Computed values

DFT-PBEsol predicts that tetragonal CaIn2Ir4Ge4(001) surface in I-42m, no. 121 (13.1 Å thick film) has a computed E_gap of 0.00 eV.

HSE12 predicts that orthorhombic Sc2InN(001) surface in Cmcm, no. 63 (9.0 Å thick film) has a computed E_gap of 0.00 eV.

DFT-r2SCAN gives monoclinic Ni7Zn3(010) surface in C2/m, no. 12 (3.6 Å thick film) a computed E_gap of 0.00 eV.

DFT-HSE06 predicts that orthorhombic SnPtS2Te2 in Imm2, no. 44 (remark: doubtful) has a computed E_gap of 0.24 eV.

DFT-HSE06 predicts that hexagonal NbMoRuC(11-20) surface in P-6m2, no. 187 (4.5 Å thick film) has a computed E_gap of 0.00 eV.

HSE06+D3(BJ) gives a 2D slab of monoclinic HfVSe3Te in Cm, no. 8 (1 ML) a computed E_gap of 0.00 eV.

AK13 predicts that triclinic ordered Zn0.25Cd0.75GeN2 in P1, no. 1 has a computed E_gap of 2.03 eV.

DFT-HSE06 gives tetragonal ScHf4Zn5(110) surface in P4/mmm, no. 123 (4.6 Å thick film) a computed E_gap of 0.00 eV.